Calculated properties

With r2SCAN+rVV10, we obtain for a Ta2N (10-10) (P-31m)/BaBr2 (001) (Pnma) stack (remark: this method failed a lab check: work of separation) a W_sep of 0.837 J m⁻².

With r2SCAN+rVV10, we obtain for P63/mmc Mg(0001) on C2/m NbTe2(20-1) a W_sep of 0.701 J m⁻², a minimum interfacial distance of 2.93 Å and a V_CPD of -1.19 eV.

With r2SCAN+rVV10 with HSE06 band edges, we obtain for F-43m SiGe(110) on F-43m TiPtSn(110) a valence band step from TiPtSn to SiGe of 0.444 eV and a conduction band step from TiPtSn to SiGe of 0.246 eV.

With r2SCAN+rVV10, we obtain for Cmcm Nb2B3(010) on Fm-3m Al(100) a W_sep of 3.33 J m⁻², a minimum interfacial distance of 2.65 Å and a V_CPD of -0.0822 eV.